When CuIn3Sr (I4mm, #107) is calculated with DFT (PBEsol), the C33 is 81.14 GPa, the C44 is 29.63 GPa, the Hill-averaged Poisson ratio is 0.291, the longitudinal wave speed cL in a polycrystal is 3.622 km s⁻¹, the vt (polycrystal) is 1.966 km s⁻¹ and the Debye temperature from elastic constants is 225.8 K.
When Cu5MnSb (P4/mmm, #123) is calculated with DFT (PBEsol) (remark: doubtful), the E_MAE (easy axis > 0) is 0.013 meV atom⁻¹.
We ran DFT (r2SCAN) on Mg2PbSe4Zn (Pm, #6) and found that its formation energy from the elements is -1.0 eV per atom.
When C6H4BCl3N2Se (C2/m) (at 4.5 GPa) is calculated with TASK (remark: doubtful), the directionally averaged hole effective mass (harmonic mean) is 1.857 m₀.
We ran DFT (r2SCAN) on HfCo4Ge6 (I-42m) (+1% uniaxial strain along [110]) and found that its DOS within ~0.4 eV of EF is 0.483 states/eV per atom, its E(ε) − E(0) is 0.370 meV atom⁻¹ and its σ_uniaxial (tensile > 0) is 0.926 GPa.
When Ba2BiHfO6 (P-1, #2) (-0.8% (010) biaxial strain) is calculated with MACE-MPA-0 (machine-learned potential) (remark: doubtful), the E(ε) − E(0) is 1.410 meV atom⁻¹ and the ⟨σ∥⟩ (tension positive) is -1.776 GPa.
We ran DFT (r2SCAN) on CPbZr3 (Cmcm, #63) and found that its calculated density is 8.373 g/cm³, its average nearest-neighbour interatomic distance is 2.462 angstrom, its cell parameter a is 3.455 angstrom, its b-axis length is 12.32 angstrom, its c-axis length is 9.185 angstrom and its mean distance d_avg of the 8 nearest atoms from the Pb site is 3.080 angstrom.
We ran hybrid DFT (HSE06) on Ca2Mg2SiGe (P21/m) and found that its calculated density is 2.756 g/cm³ and its average nearest-neighbour interatomic distance is 2.864 angstrom.